DFT results

compound & space group & functional & K0 [GPa] \\
\hline
Be1 S1 Te2 Zn2 & P63mc, hexagonal & MACE-MPA-0 (machine-learned potential) & 49 \\